Calculations on Hf8O13 (R-3) (+0.8% biaxial strain in the (10-10) plane) with PBE yield a theoretical band gap of 0.94 eV.

Calculations on ordered Cd0.5Zn0.5GeO3 (R3, #146) with r2SCAN (remark: doubtful: it includes the strain energy of another functional's geometry) yield a formation energy of -1.71 eV/atom.

Calculations on CdHgSTe (Pmm2) (+2% biaxial strain in the (001) plane) with Stillinger-Weber (force field) yield an energy relative to the unstrained cell of 4.449 meV/atom and a mean in-plane stress, positive in tension of 1.224 GPa.

Calculations on CoNi3GeSi3 (Pm) (+2% biaxial strain in the (001) plane) with LDA yield a theoretical band gap of 0.00 eV.

Calculations on CrTaS2Se2 (P3m1, #156) (-0.75% equibiaxial strain in (0001)) with rev-vdW-DF2 yield a volume of 18.8 Å³/atom.

Calculations on CdSnSi2O7 (C2) (+0.75% biaxial strain in the (001) plane) with PBE yield a volume of 12.5 Å³/atom.

Calculations on ordered In0.5Ga0.5AlO3 (Cm, #8) (+3% equibiaxial strain in (010)) with PBEsol yield a theoretical band gap of 2.32 eV.

Calculations on ordered MoS1.5Se0.25Te0.25 (P3m1, #156) with LDA yield a theoretical band gap of 0.23 eV.

Calculations on ordered Sr0.5Ca0.5TiO3 (I-42m, #121) (+0.8% equibiaxial strain in (001)) with LDA (remark: doubtful) yield a mean electron effective mass of 0.79 m_e.

With r²SCAN+SOC, we obtain for Hf2PtCu (P4/mmm) (remark: doubtful: it includes the strain energy of another functional's geometry) a formation energy of -0.58 eV/atom.

With PBEsol, we obtain for SnHfSiO6 (P2) (at 4.5 GPa) a theoretical band gap of 3.54 eV.

Calculations on Sr2TiBiO6 (P4/mmm, #123) with LDA yield a density of states within about 0.2 eV of the Fermi level of 0.096 states/eV per atom.